* SiC [P63mc, no. 186], 4H, uniaxial compressive stress along [10-10]: r2SCAN transverse strain ε⊥ orthogonal to [-12-10] and the load under an applied compressive strain of 12% 0.3 %, transverse strain ε⊥ orthogonal to [-12-10] and the load under an applied compressive strain of 14% 0.1 %, transverse strain ε⊥ orthogonal to [-12-10] and the load under an applied compressive strain of 16% -0.3 %, transverse strain ε⊥ orthogonal to [-12-10] and the load under an applied compressive strain of 16.6% -0.4 %, transverse strain ε⊥ orthogonal to [-12-10] and the load under an applied compressive strain of 17.3% -0.6 %, transverse strain ε⊥ orthogonal to [-12-10] and the load under an applied compressive strain of 18% -0.8 %
* Ta [Im-3m], in tension along [110], other stresses relaxed: r2SCAN (remark: past the first instability in r2SCAN) transverse strain ε_[001] under an applied tensile strain of 25% -7.3 %, transverse strain ε_[001] under an applied tensile strain of 27.5% -7.5 %, transverse strain ε_[001] under an applied tensile strain of 30% -7.6 %, transverse strain ε_[001] under an applied tensile strain of 32.5% -7.9 %, transverse strain ε_[001] under an applied tensile strain of 35% -8.1 %, transverse strain ε_[001] under an applied tensile strain of 37.5% -8.3 %
* W [Im-3m, no. 229], [110] tensile deformation with full transverse and shear relaxation: r2SCAN ε_trans (⊥ load, ⊥ [001]) at ε_axial = +1% -0.3 %, ε_trans (⊥ load, ⊥ [001]) at ε_axial = +2.5% -0.8 %, ε_trans (⊥ load, ⊥ [001]) at ε_axial = +5% -1.5 %, ε_trans (⊥ load, ⊥ [001]) at ε_axial = +7.5% -2.2 %, ε_trans (⊥ load, ⊥ [001]) at ε_axial = +10% -2.7 %, ε_trans (⊥ load, ⊥ [001]) at ε_axial = +12.5% -3.1 %
* AlN [P63mc, no. 186], ordered alloy with boron at a site fraction x = 1/2 on the aluminum sublattice, wurtzite, charge-neutral AlBN2 supercell, space group P3m1, B occupying entire (0001) planes, uniaxial tension along [0001], other stress components relaxed: r2SCAN ε_trans (⊥ load, ⊥ [2-1-10]) at ε_axial = +1% -0.2 %, ε_trans (⊥ load, ⊥ [2-1-10]) at ε_axial = +2.5% -0.4 %, ε_trans (⊥ load, ⊥ [2-1-10]) at ε_axial = +5% -0.7 %, ε_trans (⊥ load, ⊥ [2-1-10]) at ε_axial = +7.5% -1.0 %, ε_trans (⊥ load, ⊥ [2-1-10]) at ε_axial = +10% -1.2 %, ε_trans (⊥ load, ⊥ [2-1-10]) at ε_axial = +12.5% -1.3 %
* Ge [Fd-3m, no. 227], [111] tensile deformation with full transverse and shear relaxation: r2SCAN transverse strain ε_[1-10] under an applied tensile strain of 1% -0.1 %, transverse strain ε_[1-10] under an applied tensile strain of 2.5% -0.3 %, transverse strain ε_[1-10] under an applied tensile strain of 5% -0.6 %, transverse strain ε_[1-10] under an applied tensile strain of 7.5% -0.8 %, transverse strain ε_[1-10] under an applied tensile strain of 10% -1.0 %, transverse strain ε_[1-10] under an applied tensile strain of 12.5% -1.1 %
* Ru [P63/mmc, no. 194], tensile axis [0001], superimposed isotropic tension held at 2 GPa, remaining stresses relaxed, with the hydrostatically expanded crystal as the stress and strain reference: r2SCAN (remark: past the first instability in r2SCAN) transverse strain ε_[2-1-10] under an applied tensile strain of 22.5% -3.6 %
* Al3Sc [Pm-3m, no. 221], L12-ordered, fully relaxed [100] tensile test: r2SCAN ε_trans (⊥ load, ⊥ [010]) at ε_axial = +1% -0.2 %, ε_trans (⊥ load, ⊥ [010]) at ε_axial = +2.5% -0.4 %, ε_trans (⊥ load, ⊥ [010]) at ε_axial = +5% -0.7 %, ε_trans (⊥ load, ⊥ [010]) at ε_axial = +7.5% -1.0 %, ε_trans (⊥ load, ⊥ [010]) at ε_axial = +10% -1.3 %, ε_trans (⊥ load, ⊥ [010]) at ε_axial = +12.5% -1.7 %
* Si3N4 [P63/m, no. 176], isostructural with β-Si3N4, [0001] tensile strain under uniaxial stress conditions: r2SCAN transverse strain ε_[2-1-10] under an applied tensile strain of 26.9% -7.4 %